Simulation summary

compound	symmetry	theory	result
ordered K1.5Na0.5ThO3	C2/c	r2SCAN	hull distance 3 meV/atom; cohesive energy per atom 5.53 eV atom⁻¹; density 5.45 g/cc; formation energy E_f calculated with spin–orbit coupling (SOC) -2.817 eV atom⁻¹
RuTeSe	Fdd2	r2SCAN shifted to the HSE06 gap	refractive index along the a axis at 589 nm 5.08; refractive index for 589 nm light polarised parallel to the b-axis 5.31; index of refraction for c-polarized light (589 nm) 4.50
Cs2CaU2O7	I4/mmm	r2SCAN+U	Cs 5p PDOS per atom integrated over occupied states 5.9; barycentre of the filled part of the Cs 5p band referenced to the valence band edge Ev -8.43 eV; U 6d PDOS per atom integrated over occupied states 1.7; barycentre of the filled part of the U 6d band referenced to the valence band edge Ev -4.11 eV; U 5f PDOS per atom integrated over occupied states 2.6; barycentre of the filled part of the U 5f band referenced to the valence band edge Ev -1.62 eV
Ra2EuWO6	Fm-3m	r2SCAN	cell volume per atom 16.1 Å³/atom
IrIn8Bi2	P-1	r2SCAN	cell volume per atom 27.3 Å³/atom
NiMn2S4	Fd-3m	HSE06	calculated energy gap 0.00 eV
K2BaZn2Se4	C2/m	HSE06	calculated smallest direct band-gap energy Eg,dir 2.63 eV; calculated band-gap energy (incl. SOC) 2.52 eV
FrSeO2Cl	P2_1/m	r2SCAN+rVV10	mean atoms-in-molecules (AIM) basin volume for Fr 40.5 Å^3; mean atoms-in-molecules (AIM) basin volume for Se 17.3 Å^3; mean atoms-in-molecules (AIM) basin volume for Cl 32.0 Å^3; mean atoms-in-molecules (AIM) basin volume for O 18.9 Å^3
SbHCl6	P-1	r2SCAN+rVV10	electron effective mass at 12° from [10−1] 2.2 m_e; electron effective mass at 13° from [1−11] 5.4 m_e; electron effective mass at 27° from [011] 7.0 m_e
HfCr5P3	P2_1/m	r2SCAN	logarithmic volume derivative of the magnetic moment 3.07; K 118 GPa
MnGeTeO6	P312	r2SCAN+U	VB1–VB2 splitting in the spin channel of the VBM 0.02 eV
Ag2SiTe3	P21/c	r2SCAN+rVV10	calculated smallest direct band-gap energy Eg,dir 0.93 eV; calculated band-gap energy (incl. SOC) 0.66 eV
CuInSe2	I-42m	r2SCAN+rVV10	E(VB) − E(VB−1) 0.49 eV
Sr3Al2TiO9	P-3m1	HSE06	maximum absolute local magnetic moment on O (atomic-sphere integration) 0.34 Bohr magnetons
CuVO4	Imma	r2SCAN+rVV10	electron effective mass m* 2.90 m_e
Ag2MgGeO4	I-4	r2SCAN	dE_g/dP -1.0 meV/GPa; calculated slope of Eg versus the natural logarithm of volume 0.11 eV; calculated V(∂Eg^dir/∂V) 0.24 eV; K 103 GPa